Calculated properties

crystal & symmetry & system & theory & average nearest-neighbor outward relaxation at the defect site [Å] & greatest distance moved by any host atom [Å] \\
\hline
GeN$_{3}$YZn & Cc, No. 9 & neutral vacancy on the zinc sublattice, 36-atom host supercell & HSE06 & 0.206 & 0.339 \\
AuBi$_{2}$Ni & P$\bar{3}$m1, No. 164 & neutral bismuth-on-nickel antisite defect, 36-atom host supercell & r2SCAN & 0.270 & 0.311 \\